First-principles data

Within DFT (LDA), RuPd$_2$ (space group P$\bar{3}$m1, trigonal) is found to have a net magnetic moment of 0.0 μB per atom. La$_3$NiSb$_4$Te$_2$ (space group P4/nmm, tetragonal) was studied in DFT-r2SCAN, where its net magnetic moment equals 0.0 μB per atom. Within r2SCANh, Y$_4$CdS$_7$ (space group Cm, monoclinic) is found to have a net magnetic moment of 0.0 μB per atom. NaFe$_2$GeN (space group Cmcm, orthorhombic) was studied in DFT-r2SCAN, where its net magnetic moment equals 0.0 μB per atom. Within DFT-r2SCAN, ScMgNi2 (space group Fm-3m) is found to have a net magnetic moment of 0.0 μB per atom. Within DFT-r2SCAN, ZrNi$_4$Cd (space group R$\bar{3}$m, rhombohedral) is found to have a net magnetic moment of 0.0 μB per atom. TlPb$_2$Bi (space group I$\bar{4}$m2, tetragonal) was studied in DFT-r2SCAN, where its net magnetic moment equals 0.0 μB per atom. Within DFT-r2SCAN, Ta$_{10}$W$_5$Re$_3$Sn$_2$ (space group R$\bar{3}$m, rhombohedral) is found to have a net magnetic moment of 0.0 μB per atom. Within r2SCAN+rVV10, C$_2$ONBr (space group P$\bar{1}$, triclinic) is found to have a net magnetic moment of 0.0 μB per atom. Within r2SCAN+U+rVV10, ilmenite-type MnGeO$_3$ (space group R$\bar{3}$, rhombohedral) is found to have a net magnetic moment of 0.0 μB per atom. RbYbPt$_3$ (space group P$\bar{3}$m1, trigonal) was studied in DFT-r2SCAN, where its net magnetic moment equals 0.1 μB per atom. BeThF$_6$ (space group I$\bar{4}$, tetragonal) was studied in DFT-r2SCAN, where its net magnetic moment equals 0.0 μB per atom. TlCu$_4$Br$_5$ (space group P3m1, trigonal) was studied in r2SCAN+rVV10, where its net magnetic moment equals 0.0 μB per atom. SrAu2Ge2 (space group I4/mmm) was studied in DFT-r2SCAN, where its net magnetic moment equals 0.0 μB per atom. TaV$_2$Si (space group I$\bar{4}$2m, tetragonal) was studied in DFT-r2SCAN, where its net magnetic moment equals 0.0 μB per atom. Within DFT-PBE, HgAl$_2$Te$_4$ (space group I$\bar{4}$, tetragonal) is found to have a net magnetic moment of 0.0 μB per atom. YBi2O4Br (space group P4/mmm) was studied in DFT-r2SCAN, where its net magnetic moment equals 0.0 μB per atom. Within DFT-r2SCAN, HfMnCo$_2$H (space group Immm, orthorhombic) is found to have a net magnetic moment of 1.2 μB per atom. Within r2SCAN+rVV10, B3O4F (space group Pc) is found to have a net magnetic moment of 0.0 μB per atom. Within r2SCAN+rVV10, ZrMnPO (space group P4/nmm, tetragonal) is found to have a net magnetic moment of 0.0 μB per atom. Ba(ClO$_4$)$_2$ (space group C2/m, monoclinic) was studied in DFT-r2SCAN, where its net magnetic moment equals 0.0 μB per atom. CsNaCrN$_2$ (space group C2/m, monoclinic) was studied in DFT-r2SCAN, where its net magnetic moment equals 0.0 μB per atom. Within r2SCAN+U, BeNiMnO4 (space group Pnma) is found to have a net magnetic moment of 0.1 μB per atom. AlOCl (space group Pmmn, orthorhombic) was studied in optB86b-vdW, where its net magnetic moment equals 0.0 μB per atom.